First-principles data

Within r²SCAN+rVV10, Rb2CeErSe4 (space group P2/m) is found to have a total magnetization excluding the 4f moments of erbium of 0.00 μB per formula unit.